Simulation summary

near-interface H interstitial at coherently strained In0.5Ga0.5As on InP(001), 3.1 Å deep on the In0.5Ga0.5As side of interface 1, q = +1 bonds to 1 As, q = -1 bonds to 1 Ga
functional: HISS
remark: one site in one model; one charge is only metastable; its depth differs with its charge; the same calculation in HSE06 missed its lab check
transition level above valence band of In0.5Ga0.5As (+1/-1): 0.98 eV

Ga on As's site near the interface of Al2O3 on In0.5Ga0.5As(110), 5.1 Å into the In0.5Ga0.5As from interface 1, the upper (110) face of In0.5Ga0.5As against Al2O3, at a site bonded to 2 Ga + 2 In
functional: HISS
remark: one site in one model; the same calculation in HSE06 missed its lab check
transition level above valence band of In0.5Ga0.5As (+1/0): 0.02 eV
transition level above valence band of In0.5Ga0.5As (0/-1): 0.36 eV
transition level above valence band of In0.5Ga0.5As (-1/-2): 0.73 eV